Calculated properties

[CoCl2(H2O)4]+ in aqueous media, octahedral, S = 0
functional: ωB97M-V/SMD//B3LYP-D4 with no outer waters
remark: a closed shell was kept, though an open one is lower
lowest Wiberg bond order from Co to Cl: 0.47
highest Wiberg bond order from Co to Cl: 0.48
Wiberg bond order from Co to water: 0.34

uncharged aqueous species [CoCl2(OH)(H2O)3], octahedral, S = 0
functional: ωB97M-V/SMD//B3LYP-D4 with no outer waters
remark: a closed shell was kept, though an open one is lower
lowest Wiberg bond order from Co to Cl: 0.53
highest Wiberg bond order from Co to Cl: 0.54
Wiberg bond order from Co to hydroxide: 0.59
lowest Wiberg bond order from Co to water: 0.23
highest Wiberg bond order from Co to water: 0.26